HSE06 run on hexagonal AgCuSr(112̄0) (P6̄m2, No. 187), 8.9 Å film (remark: doubtful: it includes the strain energy of another functional's geometry) finished: surface energy per unit area = 0.7 J/m2